First-principles data

crystal  symmetry  case  functional  remark  work function [eV]
SrPtGa3  I4mm, tetragonal  (100)-oriented surface, 13.1 Å slab  GGA-PBEsol  -  3.84
Rh5Cu  C2/m, monoclinic  (010)-oriented surface, 3.8 Å slab  WC  -  4.92
Ru3CuAl2  P-3m1, trigonal  (10-10)-oriented surface, 14.5 Å slab  r²SCAN+D3(BJ)-ATM  -  4.69
LaNiGeN  P4/nmm, tetragonal  (100)-oriented surface, 5.7 Å slab  EV93  -  2.58
CaNi2  P63/mmc, hexagonal  (10-10)-oriented surface, 4.3 Å slab  HSE03  doubtful  2.69
MgTaPt2  -  (110)-oriented slab, about 12 Å thick, with zinc in place of the outermost magnesium  HISS  -  4.72
Pd6Ge2As  P-62m  (10-10) surface, 17.8 Å film  rMS-RPBEl  -  4.51
RhCu2Al3  P-3m1, trigonal  (11-20)-oriented surface, 4.2 Å slab  r2SCAN meta-GGA  -  4.81